Simulation summary

Calculations on ordered Hg0.75Zn0.25Se (space group I-42m, No. 121) with DFT-HSE06 yield a computed smallest direct band-gap energy E_g,dir of 0.39 eV.
With DFT-r2SCAN, we obtain for Ir2Ba4O9 (space group P-3m1, No. 164) a volume per atom of 15.9 A^3/atom.
With DFT-r2SCAN, we obtain for Mn2Ta3 (space group P4/mmm, No. 123) a calculated density of 14.50 g/cc, an energy relative to competing phases of 24 meV/atom, an E_coh per atom of 6.15 eV/atom and a N(E_F) of 0.34 per eV per atom.
With DFT-HSE06, we obtain for ZnAg2GeTe4 (space group I-4, No. 82) a computed band-gap energy of 0.88 eV.
Calculations on the (10-14) face of Fe3Zr (space group R-3m, No. 166) with DFT-r2SCAN yield a workfunction of 3.53 eV.
With r2SCAN+rVV10, we obtain for the (101) face of CuRb2Br5 (space group I4mm, No. 107) (remark: may be polar) an E_surf of 0.19 J/m2.
Calculations on distrontium stannate (Sr2SnO4) (space group Imma, No. 74) with DFT-r2SCAN yield a calculated density of 5.03 g/cc, an energy relative to competing phases of 159 meV/atom and an E_coh per atom of 5.08 eV/atom.
Calculations on TaSnO3 (space group C2, No. 5) with DFT-r2SCAN yield a r2SCAN BTE mean free path Λ_50 at 50% thermal conductivity accumulation at 300 K of 17.6 nm, a r2SCAN BTE 4ph share of heat-carrying phonon scattering at T = 300 K of 14.0 % and a lattice thermal conductivity enhancement on isotopic purification at 300 K (r2SCAN) of 0.51 %.